TiFeRuSn (space group No. 216) / DFT (r2SCAN) / K$_0$: 177 GPa
Ba$_3$PtAu (space group No. 65) / DFT (r2SCAN) / volume per atom: 38.9 Å³/atom
Sr4NiSb3O12 (space group Im-3m) / r²SCAN+U / electronic density of states N(E$_F$) with SO coupling: 0.11 per eV per atom
V$_3$W$_3$Mo (space group No. 2) / DFT (r2SCAN) / heat of formation: -0.09 eV/atom